Calculated properties

At the DFT (r2SCAN) level, Sc8Te3Se (Amm2) shows a formation enthalpy of -0.92 eV/atom.